m-hafnium oxide, Re at the Hf position, spin magnetic moments of 3 and 2 μB in charge states 0 and -1, respectively by DD-r2SCAN (remark: such barriers missed their lab check, and real ones can be far lower) -> classical capture barrier from the configuration-coordinate curves (electron capture at charge 0) 0.11 eV, Marcus capture barrier (electron capture at charge 0) 0.09 eV